DFT results

Tb10B2Br15 in P-1; r2SCAN+rVV10; density of states at the Fermi level 0.30 per eV per atom
ZrPd2Al5 in I4/mmm, No. 139; r2SCAN; elastic constant C11 232 GPa; elastic constant C12 63.2 GPa; elastic constant C13 87.4 GPa; elastic constant C33 229 GPa; elastic constant C44 91.9 GPa; elastic constant C66 84.7 GPa
YAuIn2 in I4/mmm, No. 139; r2SCAN; volume-normalized absorption cross section of a small nanosphere in water (400–700 nm) 16 μm²/μm³; volume-normalized absorption cross section of a small nanosphere in water (700–1350 nm) 2.8 μm²/μm³
Sr2Ir4GaGe3 in P-4m2, No. 115; r2SCAN (remark: metallic, and in good metals electrons carry most of the heat); B/G ratio 2.60; longitudinal wave speed c_L 4.35 km/s; shear-wave speed c_s 2.19 km/s; v_m 2.46 km/s; T_Debye 275 K; κ_L,min 0.69 W/m·K
Nb2Co2GaBi in I-42d; r2SCAN shifted to the HSE06 gap; computed absorption onset relative to the band gap 0.33 eV; direct-transition absorption onset at α = 10 × 10⁴ cm⁻¹ 1.88 eV; absorption coefficient at 589 nm from direct transitions 31 per μm; ideal solar cell efficiency η (thickness L = 0.5 μm, direct absorption) 24.3 %
La2Pd2Pt4Si in I4/mmm, No. 139; r2SCAN; number of 5d electrons per lanthanum atom in filled states 2.0; occupied La 5d band centre relative to E_F -3.68 eV; number of 4f electrons per lanthanum atom in filled states 0.2; occupied La 4f band centre relative to E_F -2.98 eV; number of 4d electrons per palladium atom in filled states 9.3; occupied Pd 4d band centre relative to E_F -3.36 eV
CuInTeO6 in P4_2nm, No. 102; r2SCAN; B/G ratio 2.20; longitudinal wave speed c_L 6.66 km/s; shear-wave speed c_s 3.54 km/s; v_m 3.96 km/s; T_Debye 525 K; κ_L,min 1.5 W/m·K
double perovskite BaNdMn2O6; r2SCAN+U; enthalpy of formation -2.74 eV per atom
Y2Pt6CuB in R-3m, No. 166; r2SCAN; volume 17.4 A^3/atom
CsTiON in Pca21; r2SCAN; effective mass of electrons 1.40 m0
Ra2AmOsO6 in Fm-3m, No. 225; r2SCAN; volume-normalized absorption cross section of a small nanosphere in water (400–700 nm) 4.4 μm²/μm³; volume-normalized absorption cross section of a small nanosphere in water (700–1350 nm) 7.4 μm²/μm³
Sr3VBr8 in C222; r2SCAN+U+rVV10; NN V–Br separation 2.66 Å; NN Sr–Br separation 2.98 Å
Ag4SbS4 in Cmcm; r2SCAN; occupied S 3p band centre relative to E_F -3.46 eV
SrY2S3 in Immm, No. 71; r2SCAN; interband imaginary permittivity ε″ at 3 eV 0.83; interband imaginary permittivity ε″ at 5 eV 4.1
La4PtAg3 in P4/mmm; r2SCAN; enthalpy of formation -0.49 eV per atom
Li3CrO4 in Pc; r2SCAN+U; magnetization 0.14 T
La3Au4Zn7 in C2/m, No. 12; r2SCAN; ε′(633 nm) -9.5; Im(ε) at 633 nm 20
AgCuF4 in P2_1/c, No. 14; r2SCAN+U; enthalpy of formation -1.59 eV per atom
MnCoSn4 in I4/m, No. 87; r2SCAN; K_0 74 GPa
MgCo4O8 in C2/m, No. 12; r2SCAN+U; electron effective mass along the b axis 5.2 m0; m_e* (7° from [100]) 9.9 m0; electron effective mass at 7° from the normal to the ab plane 23 m0
HfAs2 in P4/nmm, No. 129; r2SCAN; plasma frequency 5.37 eV; root mean square (RMS) electron velocity on the Fermi surface 8.07 ×10⁵ m/s; product of resistivity and mean free path 15.2 ×10⁻¹⁶ Ω m²; smallest intraband plasma frequency 2.66 eV; largest intraband plasma frequency 6.30 eV; ρλ along the most favorable axis 11.6 ×10⁻¹⁶ Ω m²
SrHo2S4 in Pnma, No. 62; HSE06 (remark: 4f levels left out); computed energy gap 2.70 eV
AmB4O8 in C2/c; r2SCAN; electron effective mass at 3° from the c axis 8.9 m0; electron effective mass along the b axis 13 m0
TbMn2Si2 in I4/mmm, No. 139; r2SCAN; PDOS(E_F) of terbium 5d orbitals per eV per atom of Tb 0.51; PDOS(E_F) of manganese 3d orbitals per eV per atom of Mn 0.96; PDOS(E_F) of silicon 3p orbitals per eV per atom of Si 0.17
CaHgAl2Br8 in R-3, No. 148; r2SCAN+rVV10; energy separation between the two highest valence bands 1.16 eV
HfSe in Pnma, No. 62; HSE06; computed energy gap 0.00 eV
LaIrCu4 in Cmmm, No. 65; r2SCAN; elastic constant C44 67.5 GPa; elastic constant C55 41.9 GPa; elastic constant C66 61.3 GPa
C22H20N2O8 in P-1; r2SCAN+rVV10; E above hull 243 meV per atom; atomization energy per atom 5.08 eV per atom; mass per unit volume 1.56 g/cc
YMnCrO6 in P-31c; HSE06; computed E_g^dir 1.90 eV
Ni9Sn2Ge in P4/mmm, No. 123; r2SCAN; computed band gap with SOC 0.00 eV
TlHgRhF6 in P312, No. 149; r2SCAN; effective mass of electrons 2.10 m0
MgCu2Si in Cmcm, No. 63; r2SCAN; unscreened Drude plasma energy 5.84 eV; lowest principal unscreened plasma frequency 5.35 eV; lowest bulk plasmon energy 16.15 eV; negative of the ratio of the real to the imaginary part of the permittivity at 633 nm 0.20; fraction of incident sunlight absorbed by an opaque specimen 36 %; VLT (10 nm film) 25 %